Calculated properties

According to LAK on r2SCAN geometries, an H atom (neighbours Zn at 1.73 Å (which has 4 O), Zn at 1.76 Å (3 O); nearest O at 2.38 and 2.59 Å) at interstitial H (charge 0; as H on metal; nearest metals Zn at 1.7 Å, Zn at 1.8 Å, Ga at 2.6 Å, Ga at 3.3 Å and Zn at 3.3 Å) in amorphous InGaZnO4 of low density (5.53 g/cm³) (remark: a learned potential made the glass; this form is never the stable one in HSE06) has an isotropic part of the ¹H hyperfine tensor of 593 MHz, an A_min(¹H) (hyperfine principal value of smallest magnitude) of 592 MHz, a ¹H HFCC (intermediate-magnitude principal component) of 594 MHz and a ¹H A-tensor principal value (largest by absolute value) of 595 MHz. According to RPBE on r2SCAN geometries, vacancy-mediated migration of tungsten in MoSi2 [I4/mmm, tetragonal] (occupying the Mo lattice site, associated with a missing Mo atom) (remark: the same calculation in r2SCAN missed its lab check; may not be converged with the cell's size; a structure wasn't relaxed in its final electronic state) has a Q at fixed vacancy concentration of 6.21 eV. According to RPBE//r2SCAN+rVV10, the reaction PH3(g) → PH2* + H* (dissociative adsorption) at the two atoms of one dimer (bare Si and bare Si) on clean Si(001)-2×1, with one As atom in the nearest like top site that isn't bonded to the site (2.36 nm² cell) (remark: r2SCAN+rVV10 missed its lab check on barriers; the adsorbed state is at another site) has a ΔE‡ (from the adsorbed state) of 0.70 eV. At the HSE06-D3(BJ)//r2SCAN+rVV10 level, the reaction [C5H9O2]* + HfCp(NMe2)3 → NMe2* + [C5H9O2]Hf(C5H5)(NMe2)2* (HfCp(NMe2)3 = (cyclopentadienyl)tris(dimethylamido)hafnium) at a full inhibitor layer of pivalic acid (bound by tBuCOOH + OH* → C5H9O2* + H2O; 3.3 per nm²), less one molecule per cell, on amorphous HfO2 with 6.7 OH per nm² (1.19 nm² cell) (remark: not checked against measurements; an unconfirmed saddle; one patch of a glass that a learned potential made) shows a transition-state energy referenced to the reactants at infinite separation of 0.85 eV and a barrier height measured from the adsorbed state of 2.01 eV. At the HSE06-D3(BJ)//r2SCAN+rVV10 level, methylsilane adsorbed on SiOCH, modeled as methylated amorphous SiO2 with 2.8 Si-CH3 and 1.4 OH per nm² (1.45 nm² surface unit cell) (remark: not checked against measurements; one patch of a glass that a learned potential made; the slab may have a lower form) shows a ΔE_ads for the molecularly adsorbed state (negative = stable) of -0.52 eV. According to RPBE//rev-vdW-DF2, MoOCl2* → MoCl2* + O* on Mo(111) has an activation barrier relative to the adsorbed reactant of 0.35 eV. According to r2SCAN+rVV10, InCl3 adsorbed on Si(111), with one H on each top Si atom (coverage 0.87 per nm², intact) (remark: not checked against measurements; counts from the monomer, though the vapour can be largely dimers) has a binding energy to the surface (negative if bound) of -0.62 eV. According to RPBE//rev-vdW-DF2, the splitting of adsorbed Al(CH3CH(CH2)CH3)3I into surface-bound Al(CH3CH(CH2)CH3)3 and one iodine adatom on the aluminum-terminated (110) face of Al3Ti (remark: this method puts whole depositions too far uphill) has a reaction energy with each species adsorbed separately of 0.19 eV. According to ωB97M-V//r2SCAN+rVV10, the reaction AlCl3(CO)* + CO(g) → AlCl3(CO)2* at a top Al atom (originally bonded to 3 O) on uncovered amorphous Al2O3 surface (surface unit cell of 1.11 nm²) (remark: not checked against measurements; a state may be metastable; one patch of a glass that a learned potential made) has a reaction energy ΔE for taking up the ligand of 0.08 eV. At the r2SCAN on r2SCAN+rVV10 geometries level, an N atom (in C8H23N4Ti; bonded to 2 C and Ti) of reacted Ti(NMe2)4 (split into C8H23N4Ti (on W) and H (on W)) on W(110) (clean surface) (0.88 nm⁻² coverage) (remark: other products may be lower; the hole is probably overscreened in this small cell; a charge-transfer final state, so the main line may lie higher) shows a QTAIM charge of N in the presence of the core hole, including the hole's charge of -1.18 e and an adsorbate Bader electron gain in the core-hole state (overstates charge transfer) of 0.80. At the HSE06 on r2SCAN geometries level, a Zn atom (bonded to 4 O; 3.81 Å from the defect) at an O vacancy holding one H (charge -1; as H on metal; the missing O was bonded to 1 In, 1 Ga and 1 Zn; nearest metals Ga at 1.7 Å, In at 2.1 Å, Zn at 2.5 Å, Ga at 2.9 Å and Ga at 3.1 Å) in amorphous indium gallium zinc oxide with an atomic ratio of In:Ga:Zn = 1:2:1 (remark: such values missed their lab check; a learned potential made the glass; it may ionize in a larger cell; metals trap two of the electrons, and in HSE06 such forms are almost never as stable as charge +1) shows a ⁶⁷Zn quadrupole coupling C_Q (eQV_zz/h) of 17.7 MHz. According to RPBE ΔSCF on r2SCAN+rVV10 geometries, a surface Ru atom (bonded to 2 H and 9 Ru; level with the adsorbate-free surface's top heavy atom; one of 3 alike) beside reacted SiMe2(NMe2)2 (turned into C6H19N2Si (with H from the slab, with no bond to the surface)) on (0001) surface of ruthenium with every fcc hollow occupied by one hydrogen atom (0.99 nm⁻² coverage) (remark: its lab check passed, but had no case like this; other products may be lower) has a Ru 3d5/2 core-level binding energy relative to E_F (calibrated against one experimental peak) of 279.73 eV and an E_B(Ru 3d5/2) − E_B(substrate Ru 3d5/2) of -0.27 eV.